Calculated properties

With HSE12s, we obtain for Na3LaCl6 (R-3) a calculated direct band gap of 6.897 eV and a directionally averaged hole effective mass (harmonic mean) of 3.049 m_e.
With r2SCAN+D3(BJ), we obtain for a freestanding sheet of triclinic GaSe2 (No. 2) (number of layers: 2) a calculated direct band gap of 0.941 eV.